| crystal | symmetry | functional | result |
|---|---|---|---|
| La2FeAl | Cm | r2SCAN meta-GGA | EFG V_zz (Fe) -5.71 ×10²¹ V/m²; Fe-site field-gradient asymmetry parameter 0.44; EFG V_zz (Al) -3.50 ×10²¹ V/m²; Al-site field-gradient asymmetry parameter 0.37; Al quadrupolar coupling magnitude 12.4 MHz; position of the highest-frequency peak in the aluminum NQR spectrum 3.63 MHz |
| Mo3Al4Si2 | C2 | r2SCAN meta-GGA | avg. Bader charge (Mo) -1.20 e; avg. Bader charge (Al) 1.35 e; avg. Bader charge (Si) -0.90 e |
| Sr2Pd3PtIn4 | P-4m2 | r2SCAN meta-GGA | avg. Bader charge (Sr) 1.44 e; avg. Bader charge (Pd) -0.95 e; avg. Bader charge (Pt) -1.21 e; avg. Bader charge (In) 0.30 e |
| Mn2CrO4 | P-1 | r2SCAN+U | avg. Bader charge (Mn) 1.66 e; avg. Bader charge (Cr) 1.86 e; avg. Bader charge (O) -1.29 e |
| MnMo2Se4S2 | Cc | r2SCAN+rVV10 | valence-band density-of-states effective mass 0.85 mₑ; valence band effective density of states N_v at 300 K 2e+19 per cm³; energy separation to the next valence band of the same spin 0.11 eV |
| Cs2Ac2HfS6 | C2/m | r2SCAN+rVV10 | cesium 5p occupation number per atom 6.0; centroid of the occupied Cs 5p PDOS (E_VBM = 0) -7.65 eV; actinium 6d occupation number per atom 1.7; actinium 5f occupation number per atom 0.5; centroid of the occupied Ac 5f PDOS (E_VBM = 0) -2.28 eV; hafnium 5d occupation number per atom 2.5 |
| La2CoSe | Cmcm | r2SCAN+rVV10 | selenium 4p occupation number per atom 4.4; occupied Se 4p band center relative to the Fermi level -4.41 eV |
| FePa(PO4)2 | P-1 | r2SCAN+U | ⟨V_Bader⟩(Fe) 10.0 Å3; ⟨V_Bader⟩(Pa) 17.1 Å3; ⟨V_Bader⟩(P) 2.7 Å3; ⟨V_Bader⟩(O) 14.6 Å3 |
| K4Sc3US8 | R-3m | r2SCAN meta-GGA | ⟨V_Bader⟩(K) 20.6 Å3; ⟨V_Bader⟩(Sc) 10.6 Å3; ⟨V_Bader⟩(U) 20.4 Å3; ⟨V_Bader⟩(S) 31.3 Å3 |
| BiOF | R-3m | r2SCAN meta-GGA | electron effective mass m_n* (density of states) 2.0 mₑ; effective conduction band density of states (300 K) 6.9e+19 per cm³; energy of the next conduction band above the lowest one 1.30 eV; hole effective mass m_p* 2.1 mₑ; valence-band density-of-states effective mass 4.8 mₑ; valence band effective density of states N_v at 300 K 2.7e+20 per cm³ |
| TaRhGa2 | P4/mmm | r2SCAN meta-GGA | gallium 4p occupation number per atom 2.1; occupied Ga 4p band center relative to the Fermi level -4.33 eV |
| BaMgFeF7 | P21/c | HSE06 hybrid DFT | largest absolute integrated magnetization in any Fe atomic sphere 4.08 μ_B; largest absolute integrated magnetization in any F atomic sphere 0.12 μ_B |